Simulation summary

| formula | space group | case | theory | remark | result |
|---|---|---|---|---|---|
| Ca4ZnAl2Si3Te2 | P63/mmc | temperature: 300 | Boltzmann equation in r2SCAN | without scattering by electrons; metallic, and in good metals electrons carry most of the heat; the lattice part leaves out scattering by electrons, so may be too high | lattice thermal conductivity (κ_xx + κ_yy + κ_zz)/3 at 300 K (r2SCAN, BTE) 4.64 W/mK; lowest directional κ_L at 300 K (r2SCAN) 2.61 W/mK; κ_ph anisotropy (most conductive over least conductive direction) at T = 300 K in r2SCAN 2.2 |
| CsCu2NbTe4 | Ama2 | - | r2SCAN+rVV10 | - | volume 32.0 A^3/atom |
| B2 TiZn | Pm-3m | - | r2SCAN | - | calculated band gap 0.00 eV |
| LaSc2RhTe6 | Cmc21 | - | HSE06 | - | magnetization M 0.00 μB per atom |
| WFe2B2 | P4/mbm | - | r2SCAN | - | magnetization M 0.00 μB per atom |
| YCuZnAsP | P3m1 | (01-11) slab | r2SCAN | - | surface energy per unit area 0.60 J m⁻² |
| Hg3Cd5As4Br4 | P2/m | - | r2SCAN+rVV10 | - | CBM effective mass 0.19 mₑ |
| MgBe2AlN3 | R3m | - | HSE06 | - | volume 7.8 A^3/atom |